Task: estimate the r2SCAN ΔSCF result for a substitutional S atom paired with a substitutional C atom in Si (charge 0, atom: S with 3 Si at 2.30 to 2.31 Å, part of the defect) (remark: such values missed their lab check, which had only other elements; one k-point can split like atoms by about 0.3 eV).
Answer: initial-state contribution to the S 2p core-level shift relative to substitutional S on the Si site in charge state 0 -0.23 eV